DFT results

TM run on C₄Hf₃Zr (Pm3̄m), Zr_Hf[0] center, 64-site supercell, all Δμ = 0 relative to the elemental phases (remark: doubtful: it includes the strain energy of another functional's geometry) finished: formation energy E_f = 0.18 eV
SOGGA run on CsKIn2O2 (P1) finished: mean atomic volume = 24.6 Å³/atom
LDA run on B19 AuTi martensite finished: net spin moment = 0.23 μB per atom
PBEsol+D3(BJ) run on As₃PSi₂Zn₂ (C2) finished: calculated VBM–CBM gap = 1.08 eV
HSE run on MoTa₂W₉(101̄0) surface (P3̄m1), d_slab = 11.6 Å finished: work function = 4.18 eV
HSE run on RbMgAuTe2 (C2/m), neutral Mg vacancy, 30-atom cell finished: calculated HOMO-LUMO energy gap ΔEHL = 1.548 eV
GGA-PBEsol run on AlGaIn₂P₄ (Pc), V_Al[0] center, 32-site supercell, all Δμ = 0 relative to the elemental phases (remark: doubtful: a label or description may not fit the structure that was computed) finished: formation energy E_f = 3.44 eV
HSE run on CoO₂Pd delafossite, Ru_Pd center, site fraction 1/7 finished: D(E) averaged from about 0.4 eV below to about 0.4 eV above EF = 0.101 states/eV per atom, electron spin polarization in an energy window around EF = -12.09 %, total spin moment ms of the cell = 1.901 μB
v2-sregTM run on Co₂Ga₂Y (I4/mmm) finished: D(E) averaged from about 0.2 eV below to about 0.2 eV above EF = 0.574 states/eV per atom
r2SCAN+rVV10+SOC run on Hf2Nb16C15 (P1), far pair finished: D(E) averaged from about 0.4 eV below to about 0.4 eV above EF = 0.302 states/eV per atom
N12 run on ScCuPb (P-62m) finished: D(E) averaged from about 0.4 eV below to about 0.4 eV above EF = 0.322 states/eV per atom
r2SCAN+D3(BJ) run on HfTaTi2Se8 (Cm), neutral H interstitial, 36-atom cell finished: largest displacement magnitude among host-lattice atoms = 0.184 Å
HSE run on As₅Ga₇P₂ (I4̄m2), Sb_As center (site 3 of 3), site fraction 1/10 (remark: doubtful: it includes the strain energy of another functional's geometry) finished: substitution energy E_sub = 0.75 eV
r²SCAN run on Co₅Ti(1 0 0) surface (Cmmm), d_slab = 3.5 Å (remark: doubtful) finished: mean distance to the closest neighbouring atom = 2.405 Å, geometric slab thickness excluding atomic radii = 2.478 Å, minimum atomic pair distance r_min = 2.357 Å
GGA-PBEsol run on LiRbSe (P4/nmm), Li_Se[0] center, calculated in a cell of 24 atoms finished: mean outward NN displacement Δr around the defect = 0.163 Å, largest displacement magnitude among host-lattice atoms = 0.209 Å
MACE-MPA-0 (machine-learned potential) run on PtCu3 (P63/mmc), (0001) surface, 4.2 Å film finished: surface energy σ = 1.27 J m⁻²
r²SCAN run on In4Ga2B2As7N (Cm), far pair (remark: doubtful: the reference from which the result counts may be unsound) finished: pair interaction energy (negative = attractive) = -0.179 eV
r²SCAN run on La2Pt4Al3Si (P-4m2), Au substituting for Pt (site 1 of 3), 1 in 16 finished: D(E) averaged from about 0.4 eV below to about 0.4 eV above EF = 0.551 states/eV per atom
r2SCAN+D3(BJ)-ATM run on K2TiWN4 (I-4), neutral Ti vacancy, 40-atom cell finished: total spin moment ms of the cell = 4 μB, largest atomic spin magnetic moment = 0.526 μB
r²SCAN run on delafossite CoO₂Pt, Re_Co center, site fraction 1/7 finished: cell parameter a = 2.863 Å, unit cell dimension c = 18.01 Å, mean distance between the dopant and its 6 nearest neighbours = 2.014 Å, volume change per atom = 3.734 %
r2SCAN+D3(BJ) run on GeO₆Ti₂ (P4₂/mnm), Hf_Ti center, site fraction 1/8 finished: calculated largest gap near EF = 1.851 eV, calculated HOMO-LUMO energy gap ΔEHL = 1.851 eV
r²SCAN run on Al₂AsGa₃P₄ (Cm) finished: mean atomic volume = 20.8 Å³/atom
GGA-PBEsol run on Au₂Ba₂O₈Sr₃ (Fmm2) finished: Ba₅Au₂O₈–Sr₅Au₂O₈ mixing energy (I4/mmm endmembers as reference) = -0.514 meV atom⁻¹
HISS run on Br₂Cl₄Cs₂Te (I4/mmm) finished: calculated largest gap near EF = 3.294 eV, calculated HOMO-LUMO energy gap ΔEHL = 3.294 eV
r²SCAN run on Cd2SnSiAs4 (I-42m), neutral Si-on-As antisite, 32-atom cell finished: mean outward NN displacement Δr around the defect = -0.063 Å, largest displacement magnitude among host-lattice atoms = 0.092 Å
HISS run on NbRu₂Ti (P4/mmm), vanadium substitutional on niobium, site fraction 1/8 (remark: doubtful: the cells may differ in a second way, such as a distortion that only some of them made, so their differences needn't come from the stated change) finished: D(E) averaged from about 0.4 eV below to about 0.4 eV above EF = 0.402 states/eV per atom
HSE12s+SOC run on Rh₂SiTi(1 0 0) surface (I4/mmm), d_slab = 5.9 Å finished: D(E) averaged from about 0.2 eV below to about 0.2 eV above EF = 0.358 states/eV per atom
HSE run on MnSe₄Sn, V_Se[0] center (next to 1 Mn and 2 Sn) in a sheet, calculated in a cell of 36 atoms (remark: doubtful) finished: work function = 5.24 eV
optPBE-vdW run on AgTi₂ (I4/mmm) finished: D(E) averaged from about 0.4 eV below to about 0.4 eV above EF = 0.884 states/eV per atom
GGA-PBEsol run on HfScZr₆ (Amm2), Hf_Sc[0] center, calculated in a cell of 32 atoms finished: D(E) averaged from about 0.4 eV below to about 0.4 eV above EF = 1.008 states/eV per atom
r2SCAN-L run on ZrCuAl2 (P4/mmm), Ga substituting for Al, 1 in 16 (remark: doubtful: it includes the strain energy of another functional's geometry) finished: substitution energy E_sub = -0.01 eV
LDA run on AsSU(1 0 0) surface (P4/nmm), d_slab = 3.8 Å (remark: doubtful: it includes the strain energy of another functional's geometry) finished: surface energy σ = 1.25 J m⁻²